DFT results

α-cristobalite SiO2(101) with 4.9 single silanols per nm², etch step (*NH)(*O)2SiF + H2O(g) → (*O)2SiF(OH)···*NH2 (H2O adding across the Si-N back bond; NH in place of one of the site's O neighbours), 1.63 nm² cell by transition-state theory on ωB97M-V//r2SCAN+rVV10 (remark: r2SCAN+rVV10 missed its lab check on barriers) => log10 of the rate of crossing the barrier in s⁻¹ (from the gas at 1 Torr, per free site, 25 °C) -14.9, log10 of the rate of crossing the barrier in s⁻¹ (from the gas at 1 Torr, per free site, 250 °C) -7.8, log10 of the rate of crossing the barrier in s⁻¹ (from the gas at 1 Torr, per free site, 600 °C) -3.9, log10 of the rate constant of crossing the barrier in s⁻¹ (from the adsorbed state, 25 °C) -13.8, log10 of the rate constant of crossing the barrier in s⁻¹ (from the adsorbed state, 250 °C) -2.8, log10 of the rate constant of crossing the barrier in s⁻¹ (from the adsorbed state, 600 °C) 3.0